tetragonal IrRb4O4(100) slab (I4/m, No. 87), 12.2 Å thick film by HISS (remark: not the ground state) -> net moment 0.33 μB per atom
tetragonal NiCoLaAs2(100) slab (I-4m2, No. 119), 4.1 Å thick film by r2SCAN -> net moment 0.03 μB per atom
monoclinic Pd2PtCo3(100) slab (C2/m, No. 12), 5.5 Å thick film by HSE06 (remark: doubtful: the cells may be in different spin or electronic states, so their differences needn't come from the stated change) -> net moment 1.17 μB per atom
CuRuBr6 (C2/m), sheet, 1 layer by HSE06+D3(BJ) -> net moment 0.38 μB per atom
monoclinic CrV2S6 (C2/m, No. 12), 2D sheet, number of layers: 1 by r2SCAN+D3(BJ) -> net moment 0.46 μB per atom
U2Ir2In (P4/mbm) by TM -> net moment 0.53 μB per atom
tetragonal CrGeO4(110) slab (I41md, No. 109), 6.6 Å thick film by HSEsol -> net moment 0.33 μB per atom
rhombohedral GaAl3Mn3YO12 (R-3, No. 148) by r2SCAN (remark: not the ground state) -> net moment 0.60 μB per atom